Simulation summary

| Formula | Functional | Remark | Result |
|---|---|---|---|
| Mo(NH2)(CO)5 adsorbed on the Mo/N-terminated (001) surface of β-Mo2N | rev-vdW-DF2 | - | Mo-N bond length within the adsorbate 2.39 Å |
| Mo(CO)2(NO) on Mo(321) | rev-vdW-DF2 | some starts fell apart, so it may be short-lived | Mo-N bond length within the adsorbate 2.07 Å; N-O bond length within the adsorbate 1.44 Å |